First-principles data

Crystal  Symmetry  Method  Remark  Result
MgSc2Te4  Fd-3m  r2SCAN+rVV10  -  κ_lat along the a axis at 300 K from the phonon Boltzmann equation in r2SCAN 3.84 W/(m·K); b-axis lattice thermal conductivity at 300 K from the Boltzmann transport equation with r2SCAN 3.84 W/(m·K); lattice thermal conductivity along the c axis at 300 K (BTE, r2SCAN) 3.84 W/(m·K); phonon mean free path at which the normalized cumulative κL reaches 0.5 (BTE with r2SCAN, T = 300 K) 79.0 nm; average lattice thermal conductivity κL at 300 K without isotope scattering (Boltzmann transport equation, r2SCAN) 3.89 W/(m·K); proportion of heat-carrying phonon scattering due to four-phonon interactions in an r2SCAN BTE calculation at 300 K 12.3 %
K2TeSe3  P21/c  r2SCAN+rVV10  -  κ_lat along the a axis at 300 K from the phonon Boltzmann equation in r2SCAN 0.37 W/(m·K); b-axis lattice thermal conductivity at 300 K from the Boltzmann transport equation with r2SCAN 0.82 W/(m·K); lattice thermal conductivity along the c axis at 300 K (BTE, r2SCAN) 0.56 W/(m·K); phonon mean free path at which the normalized cumulative κL reaches 0.5 (BTE with r2SCAN, T = 300 K) 4.3 nm; average lattice thermal conductivity κL at 300 K without isotope scattering (Boltzmann transport equation, r2SCAN) 0.58 W/(m·K); proportion of heat-carrying phonon scattering due to four-phonon interactions in an r2SCAN BTE calculation at 300 K 17.3 %
LiMnHfSe4  Imma, orthorhombic  r²SCAN  without scattering by spins  κ_lat along the a axis at 300 K from the phonon Boltzmann equation in r2SCAN 1.49 W/(m·K); b-axis lattice thermal conductivity at 300 K from the Boltzmann transport equation with r2SCAN 2.15 W/(m·K); lattice thermal conductivity along the c axis at 300 K (BTE, r2SCAN) 1.04 W/(m·K); average lattice thermal conductivity κL at 300 K without isotope scattering (Boltzmann transport equation, r2SCAN) 1.57 W/(m·K); highest principal lattice thermal conductivity (LTC) at 300 K from an r2SCAN phonon BTE calculation 2.15 W/(m·K)
LiSrMgSiN3  C2/m, monoclinic  r²SCAN  -  κ_lat along the a axis at 300 K from the phonon Boltzmann equation in r2SCAN 8.16 W/(m·K); b-axis lattice thermal conductivity at 300 K from the Boltzmann transport equation with r2SCAN 6.26 W/(m·K); lattice thermal conductivity along the c axis at 300 K (BTE, r2SCAN) 7.09 W/(m·K); phonon mean free path at which the normalized cumulative κL reaches 0.5 (BTE with r2SCAN, T = 300 K) 38.3 nm; average lattice thermal conductivity κL at 300 K without isotope scattering (Boltzmann transport equation, r2SCAN) 7.30 W/(m·K); proportion of heat-carrying phonon scattering due to four-phonon interactions in an r2SCAN BTE calculation at 300 K 5.1 %
NdTmTe3  Pnma  r2SCAN+rVV10  -  κ_lat along the a axis at 300 K from the phonon Boltzmann equation in r2SCAN 1.00 W/(m·K); b-axis lattice thermal conductivity at 300 K from the Boltzmann transport equation with r2SCAN 1.35 W/(m·K); lattice thermal conductivity along the c axis at 300 K (BTE, r2SCAN) 1.03 W/(m·K); phonon mean free path at which the normalized cumulative κL reaches 0.5 (BTE with r2SCAN, T = 300 K) 11.2 nm; average lattice thermal conductivity κL at 300 K without isotope scattering (Boltzmann transport equation, r2SCAN) 1.13 W/(m·K); proportion of heat-carrying phonon scattering due to four-phonon interactions in an r2SCAN BTE calculation at 300 K 5.3 %
Ga4SnSb2Te  I-42m, tetragonal  r2SCAN+rVV10  -  κ_lat along the a axis at 300 K from the phonon Boltzmann equation in r2SCAN 14.77 W/(m·K); b-axis lattice thermal conductivity at 300 K from the Boltzmann transport equation with r2SCAN 14.77 W/(m·K); lattice thermal conductivity along the c axis at 300 K (BTE, r2SCAN) 13.46 W/(m·K); phonon mean free path at which the normalized cumulative κL reaches 0.5 (BTE with r2SCAN, T = 300 K) 190.9 nm; average lattice thermal conductivity κL at 300 K without isotope scattering (Boltzmann transport equation, r2SCAN) 14.59 W/(m·K); proportion of heat-carrying phonon scattering due to four-phonon interactions in an r2SCAN BTE calculation at 300 K 13.1 %
Zr3GeO8  P-43m  r²SCAN  -  κ_lat along the a axis at 300 K from the phonon Boltzmann equation in r2SCAN 7.65 W/(m·K); b-axis lattice thermal conductivity at 300 K from the Boltzmann transport equation with r2SCAN 7.65 W/(m·K); lattice thermal conductivity along the c axis at 300 K (BTE, r2SCAN) 7.65 W/(m·K); phonon mean free path at which the normalized cumulative κL reaches 0.5 (BTE with r2SCAN, T = 300 K) 25.1 nm; average lattice thermal conductivity κL at 300 K without isotope scattering (Boltzmann transport equation, r2SCAN) 7.74 W/(m·K); proportion of heat-carrying phonon scattering due to four-phonon interactions in an r2SCAN BTE calculation at 300 K 3.7 %
Sr2CaLa2Zr3O12  P1  r²SCAN  -  κ_lat along the a axis at 300 K from the phonon Boltzmann equation in r2SCAN 1.65 W/(m·K); b-axis lattice thermal conductivity at 300 K from the Boltzmann transport equation with r2SCAN 1.69 W/(m·K); lattice thermal conductivity along the c axis at 300 K (BTE, r2SCAN) 1.74 W/(m·K); phonon mean free path at which the normalized cumulative κL reaches 0.5 (BTE with r2SCAN, T = 300 K) 19.1 nm; average lattice thermal conductivity κL at 300 K without isotope scattering (Boltzmann transport equation, r2SCAN) 1.69 W/(m·K); proportion of heat-carrying phonon scattering due to four-phonon interactions in an r2SCAN BTE calculation at 300 K 23.0 %
NaNb2O4(AsO4)  P21/c, monoclinic  r²SCAN  -  κ_lat along the a axis at 300 K from the phonon Boltzmann equation in r2SCAN 2.78 W/(m·K); b-axis lattice thermal conductivity at 300 K from the Boltzmann transport equation with r2SCAN 1.19 W/(m·K); lattice thermal conductivity along the c axis at 300 K (BTE, r2SCAN) 1.65 W/(m·K); phonon mean free path at which the normalized cumulative κL reaches 0.5 (BTE with r2SCAN, T = 300 K) 11.9 nm; average lattice thermal conductivity κL at 300 K without isotope scattering (Boltzmann transport equation, r2SCAN) 1.87 W/(m·K); proportion of heat-carrying phonon scattering due to four-phonon interactions in an r2SCAN BTE calculation at 300 K 11.6 %
Au2GeF8  P-1, triclinic  r2SCAN+rVV10  -  κ_lat along the a axis at 300 K from the phonon Boltzmann equation in r2SCAN 3.14 W/(m·K); b-axis lattice thermal conductivity at 300 K from the Boltzmann transport equation with r2SCAN 1.61 W/(m·K); lattice thermal conductivity along the c axis at 300 K (BTE, r2SCAN) 2.36 W/(m·K); phonon mean free path at which the normalized cumulative κL reaches 0.5 (BTE with r2SCAN, T = 300 K) 10.7 nm; average lattice thermal conductivity κL at 300 K without isotope scattering (Boltzmann transport equation, r2SCAN) 2.42 W/(m·K); proportion of heat-carrying phonon scattering due to four-phonon interactions in an r2SCAN BTE calculation at 300 K 22.6 %
BeCN2  I-4m2  r²SCAN  -  κ_lat along the a axis at 300 K from the phonon Boltzmann equation in r2SCAN 63.32 W/(m·K); b-axis lattice thermal conductivity at 300 K from the Boltzmann transport equation with r2SCAN 63.32 W/(m·K); lattice thermal conductivity along the c axis at 300 K (BTE, r2SCAN) 50.03 W/(m·K); phonon mean free path at which the normalized cumulative κL reaches 0.5 (BTE with r2SCAN, T = 300 K) 38.0 nm; average lattice thermal conductivity κL at 300 K without isotope scattering (Boltzmann transport equation, r2SCAN) 59.01 W/(m·K); proportion of heat-carrying phonon scattering due to four-phonon interactions in an r2SCAN BTE calculation at 300 K 15.0 %
Zn2GeO4  Pnma  r²SCAN  -  κ_lat along the a axis at 300 K from the phonon Boltzmann equation in r2SCAN 7.93 W/(m·K); b-axis lattice thermal conductivity at 300 K from the Boltzmann transport equation with r2SCAN 10.54 W/(m·K); lattice thermal conductivity along the c axis at 300 K (BTE, r2SCAN) 11.77 W/(m·K); phonon mean free path at which the normalized cumulative κL reaches 0.5 (BTE with r2SCAN, T = 300 K) 84.2 nm; average lattice thermal conductivity κL at 300 K without isotope scattering (Boltzmann transport equation, r2SCAN) 10.36 W/(m·K); proportion of heat-carrying phonon scattering due to four-phonon interactions in an r2SCAN BTE calculation at 300 K 9.1 %